| Crystal | Space group | System | Functional | Remark | Result |
|---|---|---|---|---|---|
| an adlayer of CHC on Al-terminated D023-ZrAl3(110) | - | 1.47 nm² cell | rev-vdW-DF2 | the surface itself rearranges | work function (11.6 per nm²) 3.50 eV; mean Bader charge per adsorbate (11.6 per nm²) -2.03 e |
| Ni(PF3)4* → Ni(PF3)3* + PF3* on the Al/Ni-terminated NiAl(110) surface with 12.2 preadsorbed Al atoms/nm² | - | cell cross-section 1.64 nm^2 | harmonic transition-state theory on optB88-vdW//rev-vdW-DF2 | the same calculation in rev-vdW-DF2 missed its lab check on clean surfaces' barriers; may be too fast, as any rise to the separated fragments isn't counted | log10 of the reaction probability per collision from the gas (300 °C) -6.8 |
| dimerized Si0.5Ge0.5(100)-(2×1) with all dimer atoms singly capped by hydrogen | - | etch step H2O2(g) → H2O (near the surface, with no covalent bond to it) + O (on the site's neighbour Si and a further Ge), with the surface's Si-Ge parted (the first reaction of H2O2 near the Si-Si back bond of (*Ge)(*GeH)(*Si)SiH), near the site: one Si that starts bonded to Si at 2.36, Si at 2.36, Si at 2.39 and Ge at 2.41 Å, 1.22 nm² cell | transition-state theory on HSE06-D3(BJ)//r²SCAN+rVV10 with a ωB97M-V cluster correction | r2SCAN+rVV10 missed its lab check on barriers; another bond may react more easily; one random arrangement of the alloy | log10 of the rate of crossing the barrier in s⁻¹ (from the gas at 1 Torr, per free site, 25 °C) -14.9; log10 of the rate of crossing the barrier in s⁻¹ (from the gas at 1 Torr, per free site, 250 °C) -7.3; log10 of the rate of crossing the barrier in s⁻¹ (from the gas at 1 Torr, per free site, 600 °C) -3.0; log10 of the rate constant of crossing the barrier in s⁻¹ (from the adsorbed state, 25 °C) -9.1; log10 of the rate constant of crossing the barrier in s⁻¹ (from the adsorbed state, 250 °C) 0.2; log10 of the rate constant of crossing the barrier in s⁻¹ (from the adsorbed state, 600 °C) 5.2 |
| gallium nitride (GaN) | - | Pb atom occupying a Ga lattice site, charge state -1, free-carrier scattering neglected, defect concentration 1 × 10²⁰ cm⁻³, T = 300 K, RTA | r²SCAN + T-matrix and Boltzmann transport | this method missed its lab check on dopants that give free carriers; the defect's scattering is probably a little low | phonon frequency (below which 50% of the heat is carried) 3.4 THz; phonon mean free path (below which 50% of the heat is carried) 99 nm |
| ordered inverse spinel Zn2SnO4 | P4_122, no. 91 | C interstitial | DFT-HSE06 | a further charge may be stable; a lower state may be missing; this method missed its lab check | highest stable charge 4 e; lowest stable charge 0.00 e |
| a Si dangling bond (backed by three N) with added NH2 near the interface of Si3N4 on the polar faces of GaN | - | 5.1 Å into the amorphous Si3N4 from interface 2, the N face, (000-1), of GaN against Si3N4 | DFT-r2SCAN | one site in one model; shallow levels aren't counted; a lower structure may be missing | stable charge across the gap of GaN 0.00 e |
| unfunctionalized MgO(100) | - | ordered monolayer of the thiol C12H26S (R-SH → RS* + H*, R = dodecyl, H* on a surface anion), 3.25 molecules/nm², 2 per cell | r²SCAN+rVV10 on rev-vdW-DF2 geometries | this kind of calculation missed its lab check; such changes were mostly too negative; protons moved, so the layer isn't quite the equation's product | change in work function on coating (the step in the vacuum level, with no band bending) 0.52 eV |
| ZrN (100) surface, bare before adsorption, with 28.6 × 10¹⁴ O atoms/cm² adsorbed | - | reaction H2O(g) → O(surface) + H2(g), 0.84 nm^2 surface supercell | r²SCAN+rVV10 | not checked against measurements; a rebuilt layer, which a real surface needn't reach; its electronic state is in doubt; the slab may be too thin | mean reaction energy (from zero up to this coverage) -0.89 eV |
| nitrogen on the oxygen site near the interface of a-Al2O3 on a-In3GaZn2O8 | - | a-In3GaZn2O8 side, 6.9 Å from interface 1, local coordination 1 Ga + 1 In + 2 Zn | DFT-HSE06 | one site in one model; a metastable level; the glass itself may hold the carrier; includes a wider rearrangement of the stack; not converged with the cell's size; its depth differs with its charge; this method missed its lab check; includes rebonding | mass-weighted displacement ΔQ between the charge states (+4/+3) 17.8 amu^½ Å |
| (2×1)-reconstructed Ge(100) surface with each dimer atom capped by a single H | - | gain peak (mostly the umbrella of CH3 bonded to N) in the infrared difference spectrum (after less before, reacting groups only, field normal to the surface, 20 cm-1 line width) of the step Ge-H* + Hf(NEtMe)4 → Ge-NEtMe* + HfH(NEtMe)3, supercell cross-section 1.3 nm² | r²SCAN+rVV10 | the product may have lower forms | harmonic wavenumber 1432 cm-1 |
| alpha-quartz SiO2 | P3_221, no. 154 | C atom occupying a Si lattice site adjacent to a S atom occupying an O lattice site, charge +1, spin 1/2, about C1 symmetry, nucleus: O with 2 Si at 1.61 Å, 3.17 Å from the atom with the most spin | DFT-HSE06 | - | principal ¹⁷O hyperfine value (smallest in size) -5.50 MHz; principal ¹⁷O hyperfine value (middle in size) -5.52 MHz; principal ¹⁷O hyperfine value (largest in size) -12.2 MHz; core-polarization part of the isotropic ¹⁷O hyperfine coupling 1.53 MHz |
| isolated slab of 7 cation layers cleaved from bulk α-Al2O3 (corundum, R-3c) along the (0001) plane | - | indices on the 4.8×4.8×13.0 Å cell, (2×2) cell, no passivation, 2 Ca_Al and 1 V_O per 78 Å² supercell, dopants in the top cation layer | LDA on r²SCAN+rVV10 geometries | the same calculation in r2SCAN+rVV10 missed its lab check; includes a lasting rearrangement of the host with the dopants in the middle | segregation energy from the film's middle (negative if favorable) -1.145 eV per Ca |
| the aqueous oxidation of the Ge-Si bond of GeH2F-SiH3 (a cluster model of SiGe) by HO2⁻ | - | 3 further explicit waters, etchant at 1 mol/L, multistep oxidation | ωB97M-V/C-PCM//B3LYP-D4 | this method missed its lab check; counts from a minimum that may not be reached; ωB97M-V's barriers for Ge and SiGe are far above those from measured etch rates | Gibbs energy barrier at 25 °C (largest rise from the reactants or any minimum reached first, even off the path) 36.4 kJ/mol; log10 of the Eyring rate per bond in s⁻¹ (25 °C, 1 mol/L of etchant) 6.4 |
| uncovered (110) face of molybdenum | - | band of the in-plane vibration of H bonded to three Mo (mixed with the up-and-down vibration of H bonded to three Mo; the higher in wavenumber of 2 such; one mode per cell) at the reacting site after the step aniline → NHPh* + H* (aniline dissociates at a bond to H), supercell cross-section 1.1 nm² | rev-vdW-DF2 | not checked against measurements; the product may have lower forms | infrared intensity (per cell, field normal to the surface) 0.0 km/mol |
| a-In–Ga–Zn–O with cation ratio In:Ga:Zn = 1:3:6 | - | O atom (bonded to 2 Ga and 2 Zn; 3.42 Å from the defect) at interstitial H (charge +1; as a hydroxyl; nearest metals Zn at 2.3 Å, Ga at 2.5 Å, Ga at 2.6 Å, Zn at 2.7 Å and Ga at 3.1 Å) | DFT-r2SCAN | not checked against measurements; a learned potential made the glass; without the cell's charged background, about 0.2 eV higher per unit of positive charge; with the core hole its sign may differ | initial-state O 1s binding-energy shift (relative to its element's mean in the defect-free film) 1.17 eV; initial-state O 1s binding-energy shift (relative to the same atom without the defect) 0.52 eV |
| gallium arsenide (GaAs) | F-43m, no. 216 | ordered alloy with B on 1 of 8 Ga sites, charge-neutral Ga7BAs8 cell with F-43m symmetry, under [111] uniaxial tensile stress, remaining stresses zero | DFT-r2SCAN | not checked against measurements; the structure may change to another form before the highest stress; the functionals may not fail in the same way; earlier instabilities weren't tested; the guest probably rearranges at a first, lower peak | ideal tensile strength (a later, higher peak of the true stress) 11.3 GPa |
| layered hexagonal (held flat) Al0.75Sc0.25N with Ti on 8.33% of the cation sites and C on 8.33% of the anion sites | - | stress-free, one quasi-random Al32Sc12Ti4C4N44 cell | DFT-PBEsol | not checked against measurements | lattice constant a 3.423 Å; lattice constant c 4.274 Å |
| gas-phase abstraction Al(CH3CH(CH3)O)(CH3)2 + H → Al(CH3C(CH3)O)(CH3)2 + H2 | - | - | r²SCAN-D4//ωB97X-D3(BJ) | the same calculation in ωB97M-V missed its lab check on activation energies | activation enthalpy at 298 K (from separated reactants, doublet path) -14.1 kJ/mol |
| aluminum arsenide (AlAs) | - | Al monovacancy adjacent to a H interstitial, charge -2, C3v symmetry, local vibrational mode: the highest of 2, mainly a stretch of As-H | DFT-r2SCAN | - | harmonic wavenumber 2171 cm-1; harmonic wavenumber (64-site cell, one k-point) 2178 cm-1; harmonic wavenumber (D in place of the defect's H) 1545 cm-1 |
| gas-phase reaction of WCl6 with Al(N(CH3)2)3 giving W(N(CH3)2)Cl5 and Al(N(CH3)2)2Cl by ligand exchange | - | - | PBE0-D3(BJ)//ωB97X-D3(BJ) (ωB97X-V for some structures) | not checked against measurements | transition-state enthalpy at 298 K (relative to the separated reactants, singlet path, step 1 of 2) -9.6 kJ/mol |
| ferroelectric orthorhombic HfO2 | - | C atom occupying an O lattice site adjacent to a C atom occupying an O lattice site, charge +1, spin 1/2, on the O site with 4 Hf at a mean 2.18 Å and the O site with 4 Hf at a mean 2.18 Å, about C1 symmetry, nucleus: Hf with 5 O at 2.03 to 2.22 Å and 2 C at 2.23 to 2.26 Å, 2.23 Å from the atom with the most spin | DFT-HSE06 | hardly checked against measurements for such a metal; the electron may be partly the host's own; the orbital term is left out, and may be large; the isotropic part lacks core polarization | isotropic ¹⁷⁷Hf hyperfine coupling a -27.1 MHz; axial ¹⁷⁷Hf hyperfine coupling b (A∥ = a + 2b) 9.56 MHz |
| uncovered (110) face of tungsten | - | Si atom (bonded to 4 W of the surface) of reacted SiH2 (split into Si (on W) and 2 × H (on W)), θ = 0.88 nm⁻² | r²SCAN on r²SCAN+rVV10 geometries | other products may be lower | Bader charge of Si (ground state) -0.23 e; Bader charge of Si (with the core hole, counting its charge) -0.76 e; adsorbate's gain of Bader electrons with the core hole (which overstates the charge transfer) 1.53 |
| one Zn adatom at the A step of Ir(111), the step with a square microfacet | - | - | transition-state theory on r²SCAN+rVV10 | this method missed its lab check on barriers | rate per path of hopping along the step's foot (25 °C) 63 s⁻¹; rate per path of hopping along the step's foot (100 °C) 9900 s⁻¹; rate per path of hopping along the step's foot (250 °C) 3.2e+06 s⁻¹; rate per path of hopping along the step's foot (400 °C) 7.7e+07 s⁻¹ |
| NH3* → NH2* + H* on EtCp-precovered Rh(211) (1.7 EtCp/nm²) | - | cell cross-section 1.78 nm^2 | r²SCAN+rVV10//rev-vdW-DF2 | the same calculation in rev-vdW-DF2 missed its lab check on clean surfaces' barriers; the slab's lower magnetic state isn't used; the clean surface's cell may differ in width | energy of the transition state less that on the clean surface, both relative to the gas 0.30 eV |
| an O vacancy with added 2 H near the interface of monoclinic HfO2(001) on amorphous SiO2 | - | 0.2 Å into the monoclinic HfO2 from interface 1 | HISS | one site in one model; the defect moves or rebonds away from this site; the passivant doesn't stay bonded at the defect; not checked against measurements | binding energy (positive if bound) relative to 2 free H atoms (Fermi level at the VBM of monoclinic HfO2) 11.22 eV; binding energy (positive if bound) relative to 2 free H atoms (Fermi level at mid-gap of monoclinic HfO2) 4.71 eV |
| La-doped ferroelectric orthorhombic HfO2 (Pca2_1, 12.5% of cation sites) with charge-compensating vacancies on 3.12% of the O sites and the dopants successively filling adjacent cation planes perpendicular to the a axis | - | unstressed, Hf28La4O62 simulation cell, polarization switching of 32 f.u. along the lowest unconstrained path identified | DFT-r2SCAN | not checked against measurements | switching barrier 52.0 meV per formula unit |
| the aqueous cleavage of the Si-O bond of Si(OH)3-OSn(OH)3 (a cluster model of a silicate of Sn) by H3PO4 | - | 3 further explicit waters, etchant at 1 mol/L, associative path | PBE0-D3(BJ)/SMD//B3LYP-D4 | this method missed its lab check; includes the metal's uptake of water; the metal may hold too few waters; forms with a further bridge, which can be much lower, were left out | Gibbs energy of the reactant complex relative to the separated reactants (25 °C) -43.4 kJ/mol; Gibbs energy of the first intermediate relative to the separated reactants (adduct, 25 °C) -8.6 kJ/mol; Gibbs energy of the third intermediate relative to the separated reactants (adduct, 25 °C) 4.5 kJ/mol |
| cubic Sc2O3 | Ia-3 | F on O's site next to Zr on Sc's site, in its lowest form at each charge | DD-r²SCAN | not checked against measurements | lowest principal value of the elastic dipole (positive if it expands the crystal) (charge 0) 6.6 eV; middle principal value of the elastic dipole (positive if it expands the crystal) (charge 0) 8.9 eV; highest principal value of the elastic dipole (positive if it expands the crystal) (charge 0) 9.6 eV |
| (0001) surface of α-Al2O3, hydroxylated with 15.3 bridging OH per nm² | - | reaction O-H* + GeH4 → O-GeH3* + H2 (first ligand exchange), slab area 1.37 nm² per cell | HSE06-D3(BJ)//r²SCAN+rVV10 | not checked against measurements | adsorption energy before reaction (negative if bound) -0.35 eV; reaction energy (from the separated reactants to the separated products) 0.03 eV; reaction energy (from the separated reactants to the separated products, at the best site found) -0.19 eV; reaction energy (from the separated reactants to the adsorbed products, before desorption) -0.09 eV; desorption energy of the gaseous product 0.12 eV |
| 4H-SiC | - | Be atom occupying a Si lattice site, polytype: 4H, charge: 0, electron spin: 1, site: hexagonal Si, symmetry: ~Cs | DFT-HSE06 | such values missed their lab check; not corrected for spin contamination | zero-field splitting D (spin-spin part only) 2030 MHz; size of the zero-field splitting E (spin-spin part only) 423 MHz |
| the aqueous reaction HOCl + Si(GeH3)4 → HCl + Si(GeH3)3(OGeH3) | - | undissociated molecules at 1 mol/L in pure water, no explicit solvent | ωB97M-V/SMD//B3LYP-D4 | checked against only a few measurements | Gibbs energy of reaction at 25 °C -314.3 kJ/mol; electronic energy of reaction -315.9 kJ/mol |
| Janus monolayer Sn2STe of SnS type with Sn–S in the top sublayer and Sn–Te in the bottom sublayer | - | diagonal polar variant, own equilibrium lattice constants | DFT-PBEsol | not checked against measurements | energy relative to the polar form 20.47 meV per 4-atom cell |